Calculations on an unsupported (100) nanosheet comprising 6 cationic layers of orthorhombic Pbcn-ZrO$_2$ (indexed on a 5.0 × 5.6 × 5.2 Å cell, bare) with one-shot HSE06 on r²SCAN+rVV10 orbitals and geometries (remark: not checked against measurements; the Pbcn crystal isn't quite a minimum; it may have no barrier to the lower form; only metastable; the k-mesh can miss a band edge) yield an ionisation energy I (mean of top and bottom faces) of 7.83 eV and an average electron affinity (EA) of the top and bottom surfaces of 2.88 eV.
Calculations on a free-standing HfO$_2$ slab (parent phase: antipolar orthorhombic Pbca, orientation: (001), cation layers: 6) (indexed on a 10.0 × 5.2 × 5.0 Å cell, bare, doped with 1 Al for Hf and 1 interstitial H per 52 Å² cell, dopants in the second cation layer) with one-shot HSE06 on r²SCAN+rVV10 orbitals and geometries (remark: not checked against measurements; includes a lasting rearrangement of the host; includes a move of the H to the surface; the k-mesh can miss a band edge) yield an ionisation energy at the face closer to the dopants of 6.82 eV, an ionization energy (IE) on the side opposite the dopants of 7.84 eV, an electron affinity of the surface near the dopants of 1.59 eV, an EA (far face) of 2.61 eV and a theoretical electronic band gap (counting any surface states) of 5.23 eV.